Calculated properties

V10Co in C2/m, (001) surface, 11.1 Å film / r2SCAN+rVV10 / calculated bandgap energy: 0.00 eV
ZrSSe in P2/m, no. 10, 2D sheet, 2 ML / HSE06+D3 / calculated bandgap energy: 1.25 eV; vs lab value: ZrSSe (P-3m1): band gap 1.46 eV (single crystal, n-type, approximate)
Y3RhGa3Sn2 in P-62m, (10-10) surface, 12.4 Å film / r2SCAN+SOC / calculated bandgap energy: 0.00 eV
MgMnPd$_{6}$(100) in I4mm, no. 107, 5.8 Å thick film / AM05 / calculated bandgap energy: 0.00 eV